C4H16Cl6N2Pt in Immm, -0.8% uniaxial strain along [100] / WC (remark: doubtful) / m_e*: 2.59 mₑ
Sr2Pt3Sb4 in P-4m2 / r²SCAN / E_f: -0.78 eV/atom
C8H18As2O4 in C2/m, under an applied pressure of 4 GPa / LDA / theoretical E_g (direct): 3.861 eV
Hg2Cd4S3Se3 in P3m1, +1.6% biaxial strain in (0001), no Poisson relaxation / r²SCAN / elastic strain energy: 4.757 meV per atom / mean in-plane stress (negative in compression): 1.877 GPa
CuCoRhF6 in P312, spin spiral with a rotation angle of 120° / GGA-PBEsol / net magnetization: 0.00 Bohr magnetons per atom
Zr3S3Se2Te in Cm, (001)-plane biaxial strain: -1.5% / rev-vdW-DF2 / theoretical energy band gap: 0.00 eV
ordered AlP0.5As0.5 in R-3m / SOGGA / E_f: -0.12 eV/atom
PtTa2Te6 in C2/m / HSE06+D3(BJ) / density of states within about 0.2 eV of the Fermi energy: 0.322 states/eV per atom